{"formula": "β-Si3N4(0001) with 6.0 Si-H and 6.0 NH per nm²", "case": "reaction Si-H* + BuSH → Si-SBu* + H2 (BuSH = butanethiol), 1.50 nm² cell, gas at 10 Pa", "xc": "transition-state theory on HSE06-D3(BJ)//r²SCAN+rVV10", "remark": "r2SCAN+rVV10 missed its lab check on sticking probabilities", "log₁₀ of the net reaction rate per surface site (s⁻¹) at 150 °C, side reactions ignored": -17.9, "log₁₀ of the net reaction rate per surface site (s⁻¹) at 250 °C, side reactions ignored": -14.7, "log₁₀ of the net reaction rate per surface site (s⁻¹) at 350 °C, side reactions ignored": -12.4, "log₁₀ of the net reaction rate per surface site (s⁻¹) at 450 °C, side reactions ignored": -10.8}
{"formula": "clean (0001) surface of ruthenium", "case": "reaction AlMe3 → C3H8Al* + H* (by C-H scission; AlMe3 = trimethylaluminium) at a full inhibitor layer of acetic acid (bound by AcOH → C2H3O2* + ½ H2; 7.6 per nm²), less one molecule per cell,, A = 1.57 nm², P = 10 Pa", "xc": "transition-state theory on optB88-vdW//r²SCAN+rVV10", "remark": "not checked against measurements; an unconfirmed saddle; assumes that the H is carried off; the inhibitors move aside, over an unknown barrier; with estimated vibrations", "log₁₀ of the net reaction rate per surface site (s⁻¹) at 150 °C, side reactions ignored": 1.2, "log₁₀ of the net reaction rate per surface site (s⁻¹) at 250 °C, side reactions ignored": 0.7, "log₁₀ of the net reaction rate per surface site (s⁻¹) at 350 °C, side reactions ignored": 0.4}
{"formula": "amorphous SiO₂ with 4.1×10¹⁴ OH/cm²", "case": "reaction aniline → NHPh* + H* (by N-H scission, opening one of the surface's Si-O bonds), A = 1.45 nm², P = 10 Pa", "xc": "transition-state theory on HSE06-D3(BJ)//r²SCAN+rVV10", "remark": "r2SCAN+rVV10 missed its lab check on sticking probabilities; one patch of a glass that a learned potential made; the product can fall back, so it assumes a further step that takes 1 s; the slab has a lower form; with estimated vibrations", "log₁₀ of the net reaction rate per surface site (s⁻¹) at 150 °C, side reactions ignored": -10.3, "log₁₀ of the net reaction rate per surface site (s⁻¹) at 250 °C, side reactions ignored": -10.0, "log₁₀ of the net reaction rate per surface site (s⁻¹) at 350 °C, side reactions ignored": -10.8, "log₁₀ of the net reaction rate per surface site (s⁻¹) at 450 °C, side reactions ignored": -11.3}
{"formula": "clean (110) surface of tungsten", "case": "reaction [CH3O3S]* + HfCp(NMe2)3 → NMe2* + [CH3O3S]Hf(C5H5)(NMe2)2* (HfCp(NMe2)3 = (cyclopentadienyl)tris(dimethylamido)hafnium) at a full inhibitor layer of methanesulfonic acid (bound by MeSO3H → CH3SO3* + ½ H2; 6.1 per nm²), A = 1.48 nm², P = 10 Pa", "xc": "transition-state theory on rev-vdW-DF2//r²SCAN+rVV10", "remark": "not checked against measurements; from a constrained structure, not a true saddle; the final products' energy is unknown; with estimated vibrations", "log₁₀ of the net reaction rate per surface site (s⁻¹) at 150 °C, side reactions ignored": -110.8, "log₁₀ of the net reaction rate per surface site (s⁻¹) at 250 °C, side reactions ignored": -91.0, "log₁₀ of the net reaction rate per surface site (s⁻¹) at 350 °C, side reactions ignored": -77.5}
{"formula": "amorphous Al₂O₃ with 7.2×10¹⁴ OH/cm²", "case": "reaction [C4H7O2]* + Mo(CO)6 → [C4H7O2]Mo(CO)5* + CO at a full inhibitor layer of butanoic acid (bound by nPrCOOH + OH* → C4H7O2* + H2O; 4.5 per nm²), A = 1.11 nm², P = 10 Pa", "xc": "transition-state theory on optB88-vdW//r²SCAN+rVV10", "remark": "not checked against measurements; one patch of a glass that a learned potential made; the slab has a lower form; with estimated vibrations", "log₁₀ of the net reaction rate per surface site (s⁻¹) at 150 °C, side reactions ignored": -12.5, "log₁₀ of the net reaction rate per surface site (s⁻¹) at 250 °C, side reactions ignored": -10.1, "log₁₀ of the net reaction rate per surface site (s⁻¹) at 350 °C, side reactions ignored": -8.5}
{"formula": "amorphous HfO₂ with 6.7×10¹⁴ OH/cm²", "case": "reaction O-[C3H9Si]* + HfCl4 → O-HfCl3* + [C3H9Si]Cl at a full inhibitor layer of (dimethylamino)trimethylsilane (bound by SiMe3(NMe2) + H* → SiC3H9* + C2H7N; 2.5 per nm²), A = 1.19 nm², P = 10 Pa", "xc": "transition-state theory on r²SCAN+rVV10", "remark": "not checked against measurements; one patch of a glass that a learned potential made; with estimated vibrations", "log₁₀ of the net reaction rate per surface site (s⁻¹) at 150 °C, side reactions ignored": -1.6, "log₁₀ of the net reaction rate per surface site (s⁻¹) at 250 °C, side reactions ignored": -1.2, "log₁₀ of the net reaction rate per surface site (s⁻¹) at 350 °C, side reactions ignored": -1.2}